Ruddlesden-Popper Ba₂ZrO₄, uniaxial [100] strain of +2%, laterally clamped
functional: DD-RSH-CAM
computed Eg^dir: 5.984 eV